DFT results

Crystal, Symmetry, Theory, Remark, ΔE_mix vs. R-3m SnSe2 and R-3m ZrSe2 [meV atom⁻¹]
ZrSnSe4, P2/m, MACE-MPA-0 (machine-learned potential), doubtful: it includes the strain energy of another functional's geometry, 50.59